DyV2O6 (P-31m) | r2SCAN | formation enthalpy: -2.96 eV/atom
cubic intermetallic RuCuZnSn (F4̄3m, cubic) | OFR2 | formation enthalpy: 0.07 eV/atom
trigonal CaInGeH (P3m1, trigonal) | RPA@r2SCAN | formation enthalpy: -0.31 eV/atom
trigonal tantalum tungsten niobium carbide (Ta₂WNb₂C₅) (P3m1, trigonal) | HSE06 (remark: doubtful: it includes the strain energy of another functional's geometry) | formation enthalpy: -0.22 eV/atom
orthorhombic intermetallic ZrTaAl (Imma, orthorhombic) | HSE06 | formation enthalpy: -0.31 eV/atom
Zr4SSe7 (P3m1) | r2SCAN+D3(BJ) | formation enthalpy: -1.62 eV/atom
trigonal Sr₂CoZnO₂Se₂ (P3m1, trigonal) | HSE06 (remark: not the ground state) | formation enthalpy: -1.91 eV/atom
L12 Ni₃Sn | TPSS | formation enthalpy: -0.24 eV/atom [lab value: Ni3Sn (LT, P63/mmc): formation enthalpy = -0.243 eV/atom (298 K)]